Formula & Space group & Case & Method & Remark & Result \\
\hline
hafnium zirconate (HfZrO$_{4}$) & Pc & complex formed by a W-on-Hf substitution and the H interstitial, polar orthorhombic phase, Hf and Zr in alternate (001) planes, charge +1, C1 symmetry, local vibrational mode: the highest of 3, mainly a stretch of O-H & r2SCAN & - & share of the mode's kinetic energy (on the defect's H) 0.94; share of the mode's kinetic energy (on an O 0.97 Å from the defect's H) 0.06 \\
amorphous ZnSnO3 & - & reaction Sn-O + NH3 → Sn-NH2 + H-O of one molecule with one Sn-O bond, at one 2.04 Å bond picked as typical, with the attacked Sn bonded to 6 O, and the leaving O to 2 Sn and 1 Zn at angles of 127° and 128° to the bond & transition-state theory on r²SCAN+rVV10 & not checked against measurements; a learned potential made the glass; other bonds change too; includes the molecule's move from another atom, where it may react more easily; rough, as the saddle's unstable mode wasn't resolved; a higher saddle may lie on the way; no tunnelling or back reaction & log10 of the prefactor in s⁻¹ (including the zero-point term, 25 °C) 13.7; log10 of the prefactor in s⁻¹ (including the zero-point term, 400 °C) 13.2; log10 of the prefactor in s⁻¹ (including the zero-point term, 900 °C) 13.0 \\
BN & F-43m & Mo migration by the interstitial mechanism, path: the lowest for long-range travel, charge +2 & r2SCAN & a rival form or path lies close; not checked against measurements & migration volume (positive if pressure raises the barrier) -3.5 Å³; slope of the migration barrier with tensile biaxial strain in the (001) plane (minimum over orientations) 83 meV/%; slope of the migration barrier with tensile biaxial strain in the (001) plane (maximum over orientations) 204 meV/%; slope of the migration barrier with tensile strain under uniaxial stress along [110] (minimum over orientations) -26 meV/%; slope of the migration barrier with tensile strain under uniaxial stress along [110] (maximum over orientations) 226 meV/% \\
silicon nitride wet-etch step in which water, aided by NH$_{3}$, cleaves the Si-N bond of the model cluster Si(NHSiH$_{3}$)F$_{2}$-NHSiH$_{3}$ in aqueous solution & - & 3 extra explicit H2O, [etchant] = 1 M, associative pathway & r²SCAN-D4/SMD//B3LYP-D4 & this method missed its lab check & Gibbs energy of the product complex relative to the separated reactants (25 °C) -50.4 kJ/mol \\
trimolybdenum silicide (Mo$_{3}$Si) & Pm$\bar{3}$n & vacancy-mediated W diffusion, replacing molybdenum, with a molybdenum-site vacancy as its partner & r2SCAN & not checked against measurements & solute-vacancy binding energy (positive if they attract) 0.03 eV \\
hydroxylated monoclinic HfO2(-111), with 2.3 terminal OH and 2.3 bridging OH per nm² & - & band of the O-H stretch of hydrogen-bonded OH bonded to two Hf (the highest in wavenumber of 3 such; one mode per cell) at the reacting site after the step O-H* + TiCl4 → O-TiCl3* + HCl, 1.3 nm² cell & r²SCAN+rVV10 & not checked against measurements; the product may have lower forms & infrared intensity (per cell, field normal to the surface) 37 km/mol \\
rutile GeO$_{2}$ (P42/mnm) with Ce at 6.25% of the Ge positions and a dopant density of 2.2 × 10²¹ /cm³ & - & periodic charge-neutral dopants, lattice of the undoped crystal from r2SCAN, site point group mmm, no spin-orbit coupling & HSE06 on r²SCAN geometries & not checked against measurements; another form is close in energy, and other methods may prefer it & band velocity relative to the undoped band's (corrected for the array's band folding, conduction band, at the level that one electron per dopant would reach) 0.99; spectral weight kept by the unfolded band (conduction band, at the level that one electron per dopant would reach) 74 %; share of the band on Ce (conduction band, at the level that one electron per dopant would reach) 5.4 %; share of the band on the replaced atom before doping (conduction band, at the level that one electron per dopant would reach) 3.4 % \\
α-cristobalite SiO$_{2}$(101) slab bearing 4.9 single silanols (≡Si-OH) per square nanometer of surface & - & band of the bend of OH bonded to Hf (one mode per cell) at the reacting site after the step Hf-O-H* + SiH(NMe2)3 → Hf-O-SiH(NMe2)2* + HNMe2 (earlier: HfCl4 binds at O-H and loses Cl as HCl, then H2O replaces the grafted group's Cl with OH, releasing HCl (three times)), cell area 1.6 nm² & PBEsol & such values missed their lab check in r2SCAN+rVV10; the product may have lower forms; less sure, as it couples to atoms that were held & harmonic wavenumber 636 cm-1 \\
InF$_{3}$(01$\bar{1}$2) surface & - & ligand transfer F* + SiCl4 → Cl* + SiFCl3, which hands Cl to a top In atom (originally bonded to 6 F; already with 2 Cl in place of as many F), 1.17 nm² surface cell & r²SCAN+rVV10 & the saddle covers only a later part of the step & Cl-In distance at the transition state (a bond that the reaction forms) 2.71 Å; Si-F distance at the transition state (a bond that the reaction forms) 1.63 Å; Si-Cl distance at the transition state (a bond that the reaction breaks) 2.65 Å; lower bound on the transition state's imaginary frequency 139 cm-1 \\
hydroxylated h-La$_{2}$O$_{3}$(0001) (10.0 OH nm⁻²) & - & band of the O-H stretch of OH bonded to three La (one mode per cell) at the reacting site after the step O-H* + HfCl4 → O-HfCl3* + HCl, cell area 1.2 nm² & r²SCAN+rVV10 & not checked against measurements; one of several forms of this termination; the product may have lower forms & infrared intensity (per cell, field normal to the surface) 16 km/mol \\
wurtzite aluminium nitride & P6$_{3}$mc & complex formed by a Hf-on-Al substitution and a Zr-on-Al substitution, charge +1, spin 1/2, about C1 symmetry, nucleus: Zr with 4 N at 2.04 to 2.10 Å, part of the defect and with the most spin & HSE06 & hardly checked against measurements for such a metal; much of the isotropic part may be the PAW potential's error; the isotropic part is numerically unsure by about 3 MHz; the orbital term is left out, and may be large; the isotropic part lacks core polarization & isotropic ⁹¹Zr hyperfine coupling a -15.0 MHz \\
a-Ga-Zn-O (cation ratio Ga:Zn = 1:2) & - & mean spectrum of 8 random O atoms, sample 1, generated by quenching, no defect introduced, smeared by 1 eV, energy axis anchored to the peak position measured for ZnO & r²SCAN with a full core hole & such values missed their lab check; a learned potential made the glass & onset of the O K-edge absorption (where the cross-section reaches 0.25 Mb) 532.51 eV; centroid of the O K-edge absorption (over 528 to 548 eV) 538.68 eV; peak energy of the O K-edge absorption (the only peak) 534.7 eV \\
adsorbate-free MgO(100) & - & band of the Mg-N stretch of N bonded to two C and Mg (mixed with the skeletal bend at N bonded to two C and Mg; motion of the slab's own bonds; one mode per cell) at the reacting site after the step SiMe3(NMe2) → SiMe3* + NMe2*, cell area 1.4 nm² & HSE06-D3(BJ) & the product may have lower forms & mean length of the stretching bonds 2.076 Å \\
missing oxygen atom near the interface of o-Hf$_{0.5}$Zr$_{0.5}$O$_{2}$(100) on a-SiO$_{2}$ & - & 1.8 Å into the orthorhombic Hf0.5Zr0.5O2 from interface 1, total charge +2, reaction: H in the O vacancy + H on a nearby anion → the vacancy + H2 & HSE06 + transition-state theory with a kT/h prefactor & one path at one site in one model; may include a change elsewhere in the stack; the reactants have a lower arrangement; not checked against measurements & log10 of the zero-point-corrected forward rate per second (at 125 °C) 10.0; log10 of the zero-point-corrected forward rate per second (at 400 °C) 11.4 \\
4H-SiC & P63mc & Os on Si's site, 4H polytype, charge +2, spin 1, on the quasi-cubic site of Si, about C3v symmetry, nucleus: C with 4 Si at 1.88 to 1.92 Å, 3.1 Å from the atom with the most spin & DD-PBE0 on HSE06 geometries & - & isotropic ¹³C hyperfine coupling a -1.52 MHz; axial ¹³C hyperfine coupling b (A∥ = a + 2b) 0.42 MHz; net spin on the atom (in its Voronoi cell) -0.004 electrons \\
elemental ruthenium (Ru) & P6$_{3}$/mmc & ordered alloy with zinc at a site fraction x = 1/16 on the ruthenium sublattice, charge-neutral Ru$_{15}$Zn cell with P$\bar{6}$m2 symmetry, under [0001] uniaxial tensile stress, remaining stresses zero & PBEsol & not checked against measurements; earlier instabilities weren't tested; the pure host has one before its peak & ideal tensile strength (first peak of the true stress) 34.2 GPa; engineering tensile strain at the peak stress 13.8 %; change in the ideal tensile strength from the pure host's -28.3 % \\
Ruddlesden-Popper Sr5Sn4O13 & - & stress-free, space group Cmc21, the ideal Ruddlesden-Popper cell's axes a ≤ b & LDA & not checked against measurements & mean polar displacement of Sn along a 0.003 Å; mean polar displacement of Sn along b 0.003 Å; mean polar displacement of Sn along c 0.000 Å; ionic polarization from formal charges 2.3 μC/cm² \\
adsorbed I atom on the Al-terminated RuAl(100) surface precovered with 13.0 O atoms/nm² & - & surface cell area 1.07 nm² & rev-vdW-DF2 & this method missed its lab check on clean surfaces; the surface itself rearranges; the layer rearranges into a lower form than its reference; the layer has a lower arrangement that the search missed; may include a further rebuilding of the surface & adsorption energy (negative if bound) -2.49 eV \\
the reaction ScCp3* → Sc(cyclo[CCHCHCHCH])Cp2* + H* on Al/Sc-terminated Al3Sc(111) precovered with 15.3 Al per nm² & - & 2.03 nm² cell & rev-vdW-DF2 & this method missed its lab check on clean surfaces' barriers; the surface itself rearranges; the barrier may be too high, as the path starts above the reactants' lowest state; a lower path, on which other bonds change too, may exist; the barrier may be too low, as DFT didn't follow the whole path & activation barrier from the adsorbed reactant 0.95 eV \\
gas-phase dissociation Sc(OH)(OiPr)2⁺ → Sc(OiPr)2⁺ + OH & - & - & ωB97M-V//ωB97X-D3(BJ) & not checked against measurements & dissociation energy at 0 K 2.19 eV \\
wurtzite gallium mononitride & - & complex formed by a Ca-on-Ga substitution and a Mn-on-Ga substitution, charge q = +1, electron spin 1, symmetry ≈ Cs & DD-PBE0 on HSE06 geometries & - & net spin on all the Ca atoms 0.00 electrons; net spin on all the Ga atoms 0.10 electrons; net spin on all the Mn atoms 2.01 electrons; net spin on all the N atoms -0.11 electrons \\
the product complex of the gas-phase protolysis Ru(Me-amd)2(CO)2 + HI → Ru(Me-amd)I(CO)2 + HMe-amd & - & singlet; HMe-amd: N,N'-dimethylacetamidine, Me-amd: N,N'-dimethylacetamidinate & ωB97X-D3(BJ) & - & entropy at 298 K and 1 bar relative to the separated reactants -161.8 J/(mol K); total Hirshfeld charge on the first reactant's atoms 0.22 e \\
a-In-Ga-O (cation ratio In:Ga = 1:2) & - & Ga atom (bonded to 4 O; 3.28 Å from the defect) at an O vacancy with two H 3.5 and 4.1 Å away (charge 0; as two H on metals; the missing O was bonded to 1 In and 2 Ga; the metals nearest to the vacant site are Ga at 2.0 Å, In at 2.0 Å, Ga at 2.3 Å, In at 3.0 Å and In at 3.5 Å) & r2SCAN & not checked against measurements; a learned potential made the glass; with the core hole its sign may differ & initial-state Ga 1s binding-energy shift (relative to its element's mean in the defect-free film) -0.12 eV; initial-state Ga 1s binding-energy shift (relative to the same atom without the defect) -0.37 eV \\
Al$_{4}$AsSb$_{3}$ & P$\bar{4}$3m & Cu-on-Al substitution, ordered phase of the alloy, optimal growth conditions for incorporation, chemical potentials of -0.11 eV (Cu) and -0.48 eV (Al) relative to their elemental references & r²SCAN+rVV10 with HSE06 band edges & not converged with the cell's size; not checked against measurements & formation energy with Fermi level at valence band top (charge +1) 1.78 eV \\